Simulation summary

Task: estimate the LAK on r2SCAN geometries result for an O atom (bonded to 1 Ga and 3 Zn; 2.67 Å from the defect) at an O vacancy holding one H (charge -1; as H on metal; the missing O was bonded to 1 In, 1 Ga and 1 Zn; nearest metals Ga at 1.8 Å, Zn at 2.1 Å, In at 2.6 Å, Zn at 2.7 Å and Zn at 3.3 Å) in a-InGaZnO4 (remark: such values missed their lab check; a learned potential made the glass; it may ionize in a larger cell; metals trap two of the electrons, and in HSE06 such forms are almost never as stable as charge +1; includes a lasting rearrangement of the glass; the sign means little, as η is near 1).
Answer: ¹⁷O quadrupole coupling constant (C_Q) 2.27 MHz